Computed values

Formula & Symmetry & Case & Theory & Remark & Result \\
\hline
Ta$_2$NbTiN$_4$ & #156 & +0.5% biaxial strain in the (0001) plane & DFT (PBEsol) & - & strain normal to the (0001) plane -0.259 % \\
SrAg2ZrSn2 & R3m & -1.6% biaxial strain in the (0001) plane & MACE-MPA-0 (machine-learned potential) & - & energy relative to the unstrained cell 4.213 meV/atom; mean in-plane stress, positive in tension -1.639 GPa \\
MnGaSe$_2$I & #10 & - & MACE-MPA-0 (machine-learned potential) & not the ground state & energy of formation -0.30 eV/atom \\
HfZrN$_2$ & #164 & P-3m1 order with 12% unlike pairs & PET-MAD-S 1.6 (machine-learned potential) & - & energy relative to the P3m1 order 7.905 meV/atom \\
2H-CuInO$_2$ & #194 & +3.6% biaxial strain in the (0001) plane & DFT (PBE) & - & energy relative to the unstrained cell 18.54 meV/atom; mean in-plane stress, positive in tension 5.503 GPa \\
3R-MoSSe & #160 & - & PBE+D3(BJ) & - & volume 18.4 Å³/atom \\
Mg$_2$ZnO$_3$ & #71 & -0.8% biaxial strain in the (010) plane & DFT (PBEsol) & - & energy relative to the unstrained cell 1.322 meV/atom; mean in-plane stress, positive in tension -2.579 GPa \\
Co$_2$SSb$_2$O & #6 & -1.5% biaxial strain in the (010) plane & DFT (PBE) & - & longest distance from S to its first shell of neighbours 2.467 Å; strain normal to the (010) plane 1.359 % \\